DFT results

* rhombohedral ordered Mg0.5Zn0.5Te in R3m: PET-MAD-S 1.6 (machine-learned potential) volume 31.0 Å³/atom